Relaxed structures from a DFT study of N on O's site next to interstitial Na in SiO2 (P3221)

They can include metastable forms and reference structures, such as a clean host or a free molecule. Learned potentials proposed many of the starting structures, and made any amorphous part.

A periodic cell (NNaO95Si48, charge +1, net moment 1 μB), relaxed in HSE06:
145
Lattice="-12.4556 4.3147 0 -2.4911 -12.9442 0 7.4733 4.3147 10.9336" pbc="T T T"
Si -6.24 -10.682 -0.001
Si -3.669 -6.319 0.031
Si -13.498 -6.167 0.007
Si -1.38 -2.264 0.016
Si -11.162 -2.081 0.024
O -4.764 -10.436 0.606
O -7.254 -6.121 0.698
O -9.736 -1.817 0.717
O -4.762 -1.796 0.719
O -12.398 2.489 0.655
O -2.254 -6.06 0.755
O -7.295 2.407 0.828
O -2.275 -11.124 0.873
O -12.215 -5.89 0.904
O -9.869 1.815 0.954
O -9.758 -6.833 1.108
O -4.753 -6.795 1.128
O -12.225 -2.543 1.142
O -7.243 -2.54 1.1
O -2.361 -2.748 1.173
O -4.754 1.848 1.183
Si -3.666 -10.866 1.703
Si -11.248 2.043 1.739
Si -6.193 -6.584 1.82
Si -8.656 -2.273 1.821
Si -1.182 -6.563 1.853
Si -11.121 -6.542 1.908
Si -3.752 -2.298 1.869
Si -6.173 2.035 1.922
O -1.611 0.677 2.368
O -6.664 -7.973 2.488
O -11.68 -7.932 2.497
O -1.685 -7.932 2.53
O -9.122 -3.635 2.544
O 0.792 -3.636 2.472
O -4.318 -3.587 2.624
O -6.562 0.66 2.665
O -3.508 -9.746 2.836
O 1.372 -1.086 2.812
O -8.514 -1.101 2.917
O -3.48 -1.098 2.905
O -6.116 -5.458 2.974
O -1.017 -5.446 3.003
O -6.076 3.232 2.998
O -10.903 -5.487 3.098
Si -2.513 0.018 3.543
Si -2.624 -8.645 3.621
Si -10.145 4.293 3.582
Si -7.578 -8.62 3.652
Si -5.207 -4.359 3.717
Si -10 -4.308 3.715
Si -0.064 -4.328 3.658
Si -7.594 -0.037 3.694
O -3.597 -7.583 4.342
O -8.556 1.078 4.345
O -3.422 1.14 4.25
O 1.339 1.064 4.267
O -8.458 -7.477 4.37
O -10.952 -3.205 4.395
O -0.979 -3.213 4.367
O -6.159 -3.309 4.481
O -1.525 -0.649 4.626
O -1.704 -9.359 4.732
O -9.239 3.578 4.706
O -4.134 3.625 4.748
O -4.226 -5.065 4.782
O 0.926 -4.992 4.752
O -9.039 -4.939 4.845
O -6.763 -0.773 4.862
Si -1.095 -1.988 5.407
Si -3.649 2.239 5.409
Si 1.265 2.205 5.406
Si -8.682 2.255 5.439
Si -3.701 -6.424 5.463
Si 1.341 -6.361 5.5
Si -8.609 -6.343 5.504
Si -6.232 -2.118 5.563
O 2.728 2.405 6.045
O -2.262 -6.149 6.125
O 0.312 -1.738 6.143
O -7.24 2.567 6.094
O -4.772 -1.822 6.174
O -2.269 2.511 6.188
O -7.202 -6.097 6.255
O -9.727 -1.851 6.308
O -4.772 1.704 6.44
O -2.206 -2.357 6.507
O -4.724 -6.88 6.628
O 0.231 -6.803 6.575
O 2.763 -2.525 6.609
O 0.231 1.768 6.56
O -7.218 6.13 6.588
O -7.231 -2.571 6.757
Si -3.619 -2.189 7.233
Si -6.165 2.039 7.176
Si 3.77 2.037 7.209
Si -1.201 -6.564 7.264
Si 1.33 -2.241 7.29
Si -1.179 2.053 7.283
Si -6.127 -6.573 7.35
Si -8.664 -2.271 7.434
O -3.961 -3.611 7.926
O -6.718 0.705 7.893
O -1.643 -7.933 7.986
O 0.791 -3.596 7.976
O -1.656 0.698 8.007
O 3.333 0.705 7.995
O -4.114 5.045 8.114
O 3.798 3.288 8.24
O 3.35 -7.925 8.263
O -5.945 3.167 8.303
O -1.103 -5.383 8.358
O -3.552 -1.068 8.386
O 1.467 -1.102 8.422
O -1.027 3.215 8.388
O 3.954 -5.42 8.536
N -6.035 -5.308 8.534
Si 2.191 -8.679 9.131
Si -0.155 -4.298 9.079
Si -4.841 -4.206 9.112
Si -2.604 0.016 9.113
Si 2.392 0.018 9.113
Si -7.563 0.077 9.108
Si -5.097 4.255 9.115
Si -0.092 4.315 9.094
O -1.089 -3.207 9.807
O 3.965 -3.147 9.834
O -5.68 -3.006 9.838
O -3.558 1.103 9.817
O 1.444 1.127 9.791
O -6.147 5.273 9.804
O -1.033 5.428 9.782
O 1.283 -7.584 9.863
Na -7.511 -4.204 10.146
O -3.995 -4.978 10.228
O 0.765 -5.026 10.188
O -1.69 -0.69 10.236
O -6.526 -0.528 10.2
O 5.509 3.405 10.248
O 0.821 3.634 10.236
O 3.325 -0.642 10.253
O -4.198 3.597 10.271
Si -1.206 -2.057 10.932
Si 1.294 2.259 10.927
Si -1.175 6.543 10.928

A periodic cell (NNaO95Si48), relaxed in HSE06:
145
Lattice="-12.4556 4.3147 0 -2.4911 -12.9442 0 7.4733 4.3147 10.9336" pbc="T T T"
Si -6.206 -10.653 0.025
Si -8.654 -6.382 0.004
Si -3.659 -6.345 0.04
Si -1.381 -2.261 0.032
Si -11.185 -2.113 0.012
O -4.792 -10.35 0.687
O -7.205 -6.121 0.66
O -12.061 -5.91 0.703
O -9.763 -1.835 0.714
O -4.768 -1.782 0.731
O -12.388 2.46 0.651
O -2.251 -6.043 0.763
O -7.302 2.467 0.816
N -2.205 -11.156 0.916
O -9.857 1.851 0.933
O -12.245 -2.574 1.134
O -7.256 -2.514 1.098
O -9.669 -6.853 1.166
O -4.732 -6.801 1.157
O -2.364 -2.705 1.2
O -4.783 1.85 1.151
Si -3.605 -10.87 1.698
Si -11.23 2.051 1.734
Si -6.185 -6.59 1.817
Si -11.107 -6.531 1.834
Si -8.673 -2.267 1.818
Si -1.195 -6.581 1.861
Si -3.766 -2.289 1.888
Si -6.185 2.055 1.9
O -1.717 0.688 2.348
O -6.686 -7.966 2.485
O -11.691 -7.901 2.457
O -9.111 -3.634 2.546
O -11.617 0.669 2.458
O -1.743 -7.918 2.554
O -4.328 -3.611 2.592
O -6.601 0.673 2.62
O 1.375 -1.089 2.817
O -3.576 -9.779 2.927
O -8.54 -1.09 2.91
O -10.937 -5.46 3.032
O -6.131 -5.463 2.974
O -0.988 -5.449 2.993
O -3.531 -1.124 2.963
O -6.073 3.225 3.007
Si -2.546 0.026 3.54
Si -10.149 4.325 3.545
Si -2.67 -8.671 3.64
Si -0.035 -4.327 3.638
Si -7.575 -8.625 3.659
Si -5.211 -4.364 3.703
Si -10.019 -4.318 3.688
Si -7.604 -0.025 3.673
O -0.948 -3.197 4.325
O -8.555 1.085 4.343
O -3.469 1.107 4.294
O 1.351 1.072 4.282
O -3.624 -7.601 4.396
O -8.445 -7.494 4.407
O -10.95 -3.203 4.382
O -6.15 -3.299 4.459
O -1.53 -0.639 4.609
O -1.701 -9.341 4.75
O 0.94 -4.988 4.747
O -9.223 3.602 4.656
O -4.117 3.624 4.744
O -4.226 -5.066 4.766
O -9.07 -4.968 4.819
O -6.744 -0.763 4.818
Si -1.093 -1.981 5.372
Si -3.656 2.236 5.419
Si 1.263 2.217 5.41
Si -8.682 2.288 5.41
Si -3.716 -6.414 5.481
Si 1.347 -6.363 5.492
Si -8.616 -6.343 5.52
Si -6.223 -2.103 5.538
O -2.271 -6.134 6.13
O 0.303 -1.727 6.131
O 2.719 2.422 6.07
O -7.242 2.613 6.062
O -4.769 -1.814 6.163
O -2.279 2.5 6.209
O -7.229 -6.056 6.29
O -9.732 -1.849 6.31
O -2.207 -2.387 6.454
O -4.786 1.73 6.455
O 0.224 -6.805 6.552
O 2.76 -2.481 6.584
O 0.228 1.77 6.564
O -7.228 6.139 6.604
O -4.741 -6.81 6.67
O -7.237 -2.551 6.714
Si -3.609 -2.224 7.202
Si -6.189 2.075 7.162
Si 3.764 2.059 7.232
Si -1.2 -6.556 7.254
Si 1.327 -2.223 7.273
Si -1.18 2.046 7.294
Si -6.139 -6.487 7.394
Si -8.651 -2.265 7.428
O -3.943 -3.668 7.847
O -6.773 0.754 7.86
O -1.642 -7.925 7.978
O 0.803 -3.582 7.964
O -1.641 0.694 8.03
O 3.333 0.725 8.021
O 3.368 -7.933 8.231
O -4.15 5.148 8.175
O -1.084 -5.375 8.344
O -5.957 3.217 8.273
O 3.802 3.31 8.26
O -3.506 -1.112 8.361
O 1.458 -1.083 8.405
O -1.025 3.222 8.388
O 3.97 -5.416 8.525
O -5.96 -5.27 8.469
Si -4.854 -4.209 9.046
Si 2.226 -8.661 9.135
Si -0.138 -4.292 9.071
Si -2.6 -0.015 9.116
Si 2.391 0.012 9.122
Si -7.522 0.06 9.111
Si -5.112 4.275 9.124
Si -0.086 4.322 9.088
O -5.675 -3.003 9.713
O -1.078 -3.203 9.795
O -3.562 1.075 9.805
O 1.447 1.113 9.819
O -1.015 5.434 9.788
O 1.346 -7.56 9.884
O 3.992 -3.186 9.868
O -6.185 5.236 9.854
O -6.405 -0.521 10.103
O -3.98 -4.958 10.167
O 0.773 -5.018 10.178
O 3.319 -0.679 10.244
O 5.549 3.397 10.226
O -4.208 3.565 10.245
O 0.835 3.633 10.217
Na -7.461 -4.185 10.285
O -1.688 -0.702 10.253
Si -6.02 -1.884 10.919
Si 1.295 2.267 10.932
Si -1.17 6.587 10.899

A periodic cell (NNaO95Si48, charge +1, net moment 1 μB), relaxed in DD-r2SCAN (41.7% exact exchange):
145
Lattice="-12.2604 4.2471 0 -2.4521 -12.7414 0 7.3562 4.2471 10.7833" pbc="T T T"
Si -6.131 -10.488 0.006
Si -8.529 -6.242 0.006
Si -3.608 -6.196 0.034
Si -13.273 -6.043 0.008
Si -1.355 -2.211 0.023
Si -10.976 -2.018 0.025
Si -6.08 -2.002 -0.001
O -4.647 -10.266 0.568
O -12.171 2.454 0.621
O -7.091 -6.015 0.657
O -2.177 -5.958 0.706
O -9.539 -1.781 0.675
O -4.647 -1.769 0.673
O -11.963 -5.794 0.849
O -7.123 2.375 0.766
O -2.196 -10.945 0.908
O -9.667 1.795 0.998
O -9.548 -6.729 1.144
O -7.089 -2.503 1.133
O -4.635 -6.69 1.16
O -2.286 -2.712 1.196
O -11.99 -2.499 1.162
O -4.629 1.813 1.21
Si -3.6 -10.711 1.691
Si -11.066 1.993 1.725
Si -6.087 -6.501 1.804
Si -1.156 -6.479 1.825
Si -8.516 -2.262 1.805
Si -3.69 -2.286 1.846
Si -10.932 -6.461 1.888
Si -6.063 1.978 1.895
O -1.612 0.632 2.308
O -6.59 -7.886 2.425
O -11.525 -7.843 2.426
O 0.753 -3.621 2.41
O -1.685 -7.848 2.45
O -9.014 -3.624 2.477
O -4.284 -3.576 2.547
O -6.493 0.604 2.587
O -3.486 -9.628 2.848
O 1.316 -1.106 2.828
O -8.416 -1.132 2.932
O -3.457 -1.116 2.906
O -6.051 -5.416 2.982
O -1.035 -5.398 2.998
O -6.006 3.138 2.996
O -10.768 -5.438 3.097
Si -2.509 0.023 3.498
Si -10.015 4.231 3.541
Si -7.493 -8.484 3.606
Si -2.609 -8.502 3.576
Si -0.1 -4.259 3.612
Si -7.509 -0.035 3.65
Si -5.16 -4.287 3.674
Si -9.882 -4.241 3.67
O -3.56 -7.411 4.25
O -8.451 1.106 4.248
O 1.293 1.097 4.177
O -3.41 1.165 4.154
O -8.367 -7.325 4.277
O -10.818 -3.117 4.305
O -1.001 -3.117 4.267
O -6.095 -3.205 4.384
O -1.535 -0.587 4.608
O -1.696 -9.161 4.709
O 0.873 -4.874 4.731
O -9.113 3.572 4.685
O -4.097 3.614 4.728
O -4.188 -4.935 4.765
O -8.931 -4.824 4.818
O -6.681 -0.707 4.842
Si -1.071 -1.93 5.335
Si -3.583 2.23 5.337
Si 1.26 2.201 5.336
Si -3.631 -6.291 5.395
Si -8.468 -6.223 5.431
Si 1.324 -6.239 5.433
Si -8.537 2.246 5.369
Si -6.126 -2.053 5.492
O 2.732 2.374 5.927
O -2.182 -6.04 6.014
O 0.353 -1.71 6.02
O -7.086 2.524 5.983
O -7.044 -5.997 6.124
O -4.655 -1.782 6.055
O -2.182 2.473 6.059
O -9.532 -1.817 6.186
O -4.65 1.679 6.4
O 0.27 -6.697 6.54
O -2.123 -2.319 6.467
O 0.278 1.748 6.513
O -7.063 6.034 6.545
O -4.604 -6.774 6.575
O 2.76 -2.483 6.555
O -7.076 -2.528 6.701
Si -3.551 -2.17 7.138
Si -6.06 1.979 7.086
Si 3.718 1.98 7.115
Si -6.024 -6.494 7.245
Si -1.176 -6.48 7.176
Si 1.316 -2.228 7.191
Si -1.149 2 7.185
Si -8.519 -2.255 7.334
O -1.651 -7.849 7.847
O -3.924 -3.591 7.783
O 0.752 -3.581 7.83
O -6.638 0.646 7.754
O 3.248 0.645 7.848
O -1.653 0.644 7.859
O -4.083 4.918 7.951
O 3.275 -7.842 8.118
O -5.89 3.066 8.246
O 3.7 3.189 8.174
O -1.117 -5.337 8.296
O -3.521 -1.09 8.315
O 1.406 -1.124 8.346
O -1.048 3.126 8.316
N -5.975 -5.252 8.443
O 3.866 -5.372 8.461
Si 2.124 -8.545 9.014
Si -0.182 -4.225 8.961
Si -4.792 -4.133 8.985
Si -2.589 0.02 8.993
Si 2.315 0.017 8.991
Si -7.477 0.078 8.987
Si -5.05 4.187 8.991
Si -0.129 4.249 8.976
O -1.097 -3.105 9.638
O -3.525 1.137 9.644
O 1.384 1.15 9.622
O -6.082 5.231 9.635
O -1.055 5.386 9.614
O 1.238 -7.419 9.695
O 3.867 -3.058 9.664
O -5.622 -2.917 9.661
Na -7.421 -4.1 10.022
O -3.959 -4.853 10.126
O 0.728 -4.897 10.096
O -1.69 -0.63 10.144
O -6.453 -0.474 10.101
O 0.771 3.618 10.14
O 3.236 -0.59 10.153
O 5.392 3.388 10.157
O -4.155 3.592 10.17
Si -1.145 6.469 10.781

A periodic cell (NNaO95Si48), relaxed in DD-r2SCAN (41.7% exact exchange):
145
Lattice="-12.2604 4.2471 0 -2.4521 -12.7414 0 7.3562 4.2471 10.7833" pbc="T T T"
Si -6.096 -10.457 0.032
Si -8.508 -6.253 0.009
Si -3.595 -6.217 0.043
Si -1.355 -2.203 0.048
Si -10.995 -2.05 0.016
Si -6.073 -1.99 0.004
O -4.666 -10.18 0.64
O -7.05 -6.023 0.623
O -12.154 2.423 0.614
O -2.172 -5.943 0.717
O -11.826 -5.826 0.665
O -9.56 -1.797 0.672
O -4.646 -1.753 0.686
O -7.121 2.434 0.755
N -2.122 -11.016 0.942
O -9.647 1.831 0.979
O -7.094 -2.476 1.132
O -9.473 -6.743 1.189
O -4.616 -6.692 1.183
O -2.282 -2.664 1.238
O -12.006 -2.53 1.157
O -4.649 1.817 1.187
Si -3.534 -10.73 1.68
Si -11.042 2.002 1.719
Si -10.922 -6.453 1.815
Si -6.079 -6.508 1.798
Si -1.165 -6.494 1.835
Si -8.526 -2.256 1.801
Si -3.702 -2.274 1.87
Si -6.07 2.001 1.876
O -1.726 0.639 2.283
O -6.603 -7.881 2.424
O -11.517 -7.82 2.398
O -11.454 0.619 2.397
O -1.737 -7.83 2.479
O -8.998 -3.622 2.476
O -4.292 -3.597 2.517
O -6.528 0.622 2.545
O 1.328 -1.11 2.832
O -3.535 -9.671 2.92
O -8.434 -1.121 2.925
O -10.801 -5.409 3.027
O -6.066 -5.418 2.976
O -1.002 -5.394 2.99
O -3.512 -1.139 2.97
O -6 3.135 3.006
Si -2.546 0.031 3.495
Si -10.011 4.26 3.507
Si -7.485 -8.487 3.615
Si -2.651 -8.536 3.59
Si -0.065 -4.254 3.592
Si -9.899 -4.25 3.641
Si -7.512 -0.024 3.629
Si -5.162 -4.294 3.657
O -0.961 -3.098 4.225
O -3.457 1.138 4.198
O 1.311 1.098 4.2
O -3.593 -7.443 4.299
O -8.348 -7.336 4.312
O -10.812 -3.11 4.287
O -8.449 1.109 4.25
O -6.083 -3.2 4.363
O -1.538 -0.575 4.589
O -9.092 3.591 4.643
O -1.692 -9.15 4.722
O -4.185 -4.944 4.74
O 0.893 -4.866 4.726
O -4.08 3.615 4.729
O -8.964 -4.848 4.795
O -6.655 -0.699 4.797
Si -1.06 -1.917 5.299
Si 1.264 2.213 5.341
Si -8.533 2.273 5.346
Si -3.645 -6.291 5.406
Si -8.472 -6.219 5.447
Si 1.334 -6.239 5.422
Si -3.584 2.23 5.351
Si -6.112 -2.042 5.467
O 2.732 2.399 5.95
O -2.191 -6.036 6.011
O -4.646 -1.78 6.042
O 0.353 -1.693 6.007
O -7.08 2.558 5.956
O -2.182 2.464 6.075
O -7.066 -5.95 6.16
O -9.531 -1.819 6.188
O -2.113 -2.343 6.415
O -4.652 1.709 6.424
O 0.266 -6.7 6.514
O 2.762 -2.443 6.537
O 0.285 1.753 6.523
O -4.62 -6.707 6.614
O -7.067 6.045 6.563
O -7.075 -2.509 6.66
Si -3.532 -2.203 7.107
Si -6.075 2.012 7.079
Si 3.718 2.005 7.137
Si -1.173 -6.475 7.162
Si 1.317 -2.209 7.176
Si -1.142 1.997 7.196
Si -6.03 -6.4 7.291
Si -8.501 -2.249 7.33
O -3.89 -3.645 7.709
O -6.673 0.689 7.73
O -1.643 -7.843 7.838
O 0.761 -3.564 7.819
O -1.634 0.643 7.88
O 3.251 0.667 7.869
O -4.118 5.034 8.021
O 3.3 -7.847 8.095
O -5.9 3.118 8.218
O 3.712 3.214 8.195
O -1.098 -5.33 8.276
O -3.472 -1.128 8.287
O 1.402 -1.105 8.332
O -1.043 3.135 8.318
O 3.886 -5.365 8.448
O -5.881 -5.212 8.384
Si -4.792 -4.132 8.919
Si 2.162 -8.523 9.023
Si -0.168 -4.22 8.952
Si -2.581 -0.008 8.994
Si 2.32 0.015 8.999
Si -7.431 0.062 8.995
Si -5.066 4.212 9.008
Si -0.119 4.259 8.971
O -5.607 -2.909 9.53
O -1.091 -3.104 9.626
O -3.525 1.108 9.635
O 1.393 1.143 9.646
O -1.031 5.399 9.616
O 1.297 -7.391 9.714
O 3.897 -3.089 9.693
O -6.124 5.199 9.692
O -6.341 -0.472 10.024
O 0.732 -4.887 10.089
O -3.939 -4.826 10.072
Na -7.348 -4.11 10.104
O 3.236 -0.62 10.146
O 5.432 3.387 10.144
O 0.789 3.623 10.126
O -1.679 -0.641 10.154
O -4.164 3.561 10.151
Si -5.912 -1.843 10.773
Si -1.135 6.515 10.754

A periodic cell (NNaO95Si48, charge +1, net moment 1 μB), relaxed in r2SCAN:
145
Lattice="-12.2978 4.2601 0 -2.4596 -12.7802 0 7.3787 4.2601 10.8319" pbc="T T T"
Si -6.142 -10.506 0.008
Si -8.546 -6.247 0.006
Si -3.618 -6.211 0.032
Si -13.305 -6.049 0.007
Si -1.354 -2.207 0.024
Si -11 -2.01 0.023
Si -6.096 -2.001 0.002
O -4.634 -10.289 0.55
O -7.082 -6.02 0.639
O -12.183 2.471 0.606
O -2.159 -5.971 0.679
O -9.54 -1.773 0.657
O -4.637 -1.769 0.655
O -7.11 2.401 0.734
O -11.966 -5.795 0.828
O -2.175 -10.99 0.937
O -9.663 1.785 1.039
O -9.546 -6.762 1.171
O -4.623 -6.727 1.19
O -2.264 -2.731 1.225
O -11.999 -2.516 1.185
O -7.084 -2.523 1.166
O -4.614 1.809 1.238
Si -3.605 -10.755 1.705
Si -11.093 1.988 1.739
Si -6.1 -6.532 1.815
Si -1.155 -6.511 1.827
Si -8.538 -2.281 1.817
Si -10.957 -6.491 1.894
Si -3.696 -2.306 1.854
Si -6.076 1.976 1.898
O -1.625 0.606 2.302
O -11.566 -7.894 2.408
O -6.62 -7.936 2.418
O -1.692 -7.904 2.432
O 0.748 -3.663 2.402
O -9.052 -3.665 2.467
O -4.297 -3.625 2.529
O -6.526 0.578 2.565
O -3.519 -9.677 2.89
O -3.494 -1.14 2.947
O 1.299 -1.129 2.87
O -6.09 -5.454 3.022
O -1.067 -5.434 3.029
O -8.468 -1.158 2.975
O -6.048 3.13 3.03
O -10.824 -5.477 3.135
Si -2.534 0.023 3.518
Si -7.531 -8.511 3.626
Si -2.624 -8.526 3.591
Si -0.122 -4.273 3.626
Si -10.053 4.246 3.557
Si -9.929 -4.257 3.687
Si -5.184 -4.301 3.69
Si -7.544 -0.034 3.664
O -3.585 -7.409 4.244
O -8.498 1.129 4.244
O 1.281 1.121 4.174
O -3.45 1.185 4.151
O -8.421 -7.333 4.282
O -10.881 -3.113 4.302
O -1.037 -3.11 4.259
O -6.131 -3.19 4.374
O -1.55 -0.558 4.657
O -9.135 3.617 4.728
O -1.698 -9.157 4.752
O -4.201 -4.918 4.812
O 0.858 -4.863 4.774
O -4.117 3.651 4.775
O -8.968 -4.812 4.864
O -6.697 -0.674 4.881
Si -3.631 -6.297 5.42
Si -1.069 -1.927 5.358
Si -3.587 2.246 5.363
Si 1.275 2.221 5.359
Si -8.554 2.265 5.393
Si -8.492 -6.232 5.46
Si 1.328 -6.249 5.457
Si -6.135 -2.045 5.51
O 2.772 2.391 5.93
O -2.159 -6.045 6.023
O 0.384 -1.711 6.017
O -7.078 2.54 5.992
O -7.036 -6.005 6.126
O -4.641 -1.776 6.058
O -2.156 2.49 6.058
O -9.535 -1.806 6.182
O -2.097 -2.338 6.527
O -4.632 1.675 6.459
O -4.589 -6.809 6.621
O 0.299 -6.732 6.6
O 2.796 -2.497 6.605
O 0.312 1.747 6.565
O -7.057 6.048 6.609
O -7.073 -2.543 6.741
Si -6.071 1.974 7.124
Si -1.173 -6.511 7.214
Si -3.552 -2.185 7.172
Si 1.325 -2.246 7.219
Si -1.143 1.995 7.215
Si 3.733 1.974 7.151
Si -6.032 -6.518 7.278
Si -8.541 -2.271 7.357
O -3.935 -3.631 7.796
O 0.752 -3.623 7.839
O -6.661 0.618 7.771
O -1.662 -7.903 7.863
O -1.658 0.616 7.867
O 3.251 0.614 7.862
O -4.098 4.906 7.962
O 3.276 -7.893 8.125
O 3.673 3.18 8.236
O -5.932 3.055 8.313
O -1.139 -5.373 8.363
O -3.551 -1.109 8.375
O 1.38 -1.146 8.401
O -1.075 3.115 8.377
O 3.86 -5.409 8.517
N -6.012 -5.278 8.486
Si -0.19 -4.236 9.002
Si -4.824 -4.148 9.015
Si -2.604 0.023 9.032
Si 2.304 0.014 9.031
Si -7.513 0.076 9.027
Si -5.076 4.202 9.034
Si -0.143 4.258 9.018
Si 2.111 -8.57 9.053
O 1.361 1.168 9.644
O -1.084 5.416 9.637
O 1.218 -7.417 9.715
O -1.118 -3.091 9.657
O 3.848 -3.054 9.681
O -5.653 -2.9 9.672
O -3.552 1.165 9.66
O -6.124 5.266 9.655
Na -7.457 -4.089 10.051
O 0.731 -4.876 10.169
O -3.989 -4.844 10.193
O -1.697 -0.599 10.214
O 3.232 -0.57 10.221
O -6.482 -0.445 10.171
O 5.393 3.422 10.228
O -4.17 3.637 10.24
O 0.765 3.654 10.212
Si -1.144 6.496 10.83
